First-principles data

At the r²SCAN on HSE06 geometries level, a pair made of Be incorporated on the B sublattice and a B vacancy defect in h-BN (space group P6₃/mmc, #194) (at the measured lattice, charge -1, spin 1/2, about C1 symmetry, nucleus: B with 3 N at 1.39 to 1.45 Å, 1.39 Å from the atom with the most spin) (remark: in a test radical the isotropic part was over 25% off the all-electron value) shows a ¹¹B isotropic HFCC of -19.1 MHz and a ¹¹B anisotropic hyperfine constant b (A∥ = a + 2b) of 6.67 MHz.